First-principles data

Mg2STe (Pmc2_1) / r²SCAN-L / volume 27 Å3/atom
Pb6S5 (C2/m) / r2SCAN / ΔE_f -0.5 eV atom⁻¹
Hf3TiO8 (P-4m2) / PBEsol (remark: doubtful) / harmonic mean of the directional hole effective masses 1.143 m₀
CaGa4YZn2 (Amm2) / r2SCAN / mass per unit volume 5.893 g/cm3 / avg. NN distance r_NN 2.717 Å / unit-cell parameter a 6.636 Å / unit-cell parameter b 4.365 Å / cell length c 10.48 Å / average distance from the Zn site to its 9 nearest neighbors 2.828 Å
Pd3S8Ta2 (P-3m1) / PET-OMat-S+D3(BJ) (machine-learned potential) / minimum optical phonon frequency ω_min at the Γ point (imaginary modes negative) 67.94 cm⁻¹
AsPdSr (P-6m2) / HSE06 / ΔE_f -1.1 eV atom⁻¹
Se3Sn4Te, freestanding sheet / PBEsol / ionisation energy 4.1 eV
CaCu2In (R-3m) / MACE-MPA-0 (machine-learned potential) / G_H 17.88 GPa / Young's modulus (Voigt–Reuss–Hill average) 45.54 GPa / elastic modulus C11 101.2 GPa / elastic modulus C12 56.47 GPa / elastic modulus C13 16.69 GPa / elastic modulus C33 22.52 GPa